Crystal & System & Functional & Remark & Result \\
\hline
N_O defect near the interface between amorphous HfO₂ and the amorphous SiO₂ beneath it & distance to interface 1 = 1.3 Å, in a-HfO₂, Hf coordination number 3 & HSE06 & one site in one model; a metastable level; includes a wider rearrangement of the stack; not converged with the cell's size; this method missed its lab check; includes rebonding & E − EV of amorphous HfO₂ for the vertical 0 → +1 transition -0.18 eV; E_rel (q: 0 → +1, after the vertical transition) 2.25 eV; configuration coordinate displacement ΔQ for the +1/0 transition 24.8 amu^½ Å \\
O vacancy in the vicinity of the a-Al₂O₃/a-HfO₂ interface & distance to interface 1 = 1.9 Å, in a-HfO₂, Hf coordination number 3 & HSE06 & one site in one model; a metastable level; this method missed its lab check; includes rebonding & E − EV of amorphous HfO₂ for the vertical 0 → -1 transition 5.64 eV; E_rel (q: 0 → -1, after the vertical transition) 1.19 eV; E − EV of amorphous HfO₂ for the vertical -1 → 0 transition 3.27 eV; E_rel (q: -1 → 0, after the vertical transition) 1.19 eV; configuration coordinate displacement ΔQ for the 0/-1 transition 19.2 amu^½ Å \\